DFT results

## RbTlHfF6 [P312, #149]
PET-MAD-S 1.6 (machine-learned potential) results
K0: 19 GPa

## NaAlSnTe3Se [P1]
DFT-PBEsol results
K0: 15 GPa

## Ti4PtAg [Cmmm, #65]
DFT-HSE06 results
remark: doubtful: it relaxed to a cell whose proportions differ from the given one's by over 8%
K0: 152 GPa

## RaSr2Se3 [P-3m1, #164]
vdW-DF2 results
K0: 37 GPa

## ZrNbGe2Sb2 [P4mm]
PET-MAD-S 1.6 (machine-learned potential) results
K0: 97 GPa

## CdZn3Ge2O8 [R-3m]
PET-OMAD-S (machine-learned potential) results
K0: 171 GPa

## CuGa3P2Se2 [P-4m2, #115]
DFT-r2SCAN results
K0: 79 GPa

## SrN3F [P2_1/m, #11]
DFT-PBEsol results
K0: 34 GPa

## Sc4CO [P2/m]
DFT-PBEsol results
K0: 94 GPa

## Sc2SnSe4 [C2/m, #12]
DFT-PBEsol results
K0: 48 GPa

## AgBi3O6 [P2/m, #10]
DFT-PBEsol results
K0: 87 GPa

## PdNiSi4 [R-3m, #166]
DFT-PBEsol results
K0: 149 GPa

## BaCa2O3 [Immm]
rigid-ion Morse (force field) results
K0: 76 GPa

## NaNbO2 [P6_3/mmc, #194]
DFT-PBEsol results
K0: 153 GPa

## ordered Ga0.5Al0.5As [P2_1/m, #11]
DFT-r2SCAN results
K0: 68 GPa

## InGa5PBi5 [Pmm2, #25]
PET-OMat-S (machine-learned potential) results
K0: 37 GPa

## GeBiTe3 [R-3, #148]
HSE06+D3(BJ) results
K0: 32 GPa

## Li2YSbTe4 [P2/m, #10]
DFT-PBEsol results
K0: 36 GPa

## SrCaAuAg [F-43m, #216]
PET-OMat-S (machine-learned potential) results
K0: 39 GPa

## ordered FrCs0.5K1.5I3 [C2/m, #12]
DFT-PBEsol results
K0: 11 GPa

## Cd3Hg2Zn2S7 [R3m, #160]
PET-OMat-S (machine-learned potential) results
K0: 54 GPa

## Mg4IrPdIn2 [P-6m2, #187]
MACE-MPA-0 (machine-learned potential) results
K0: 72 GPa

## TiSiC2 [P-4m2, #115]
PET-OMat-S (machine-learned potential) results
K0: 172 GPa

## Na3H2F [P-3m1, #164]
PET-MAD-S 1.6 (machine-learned potential) results
K0: 28 GPa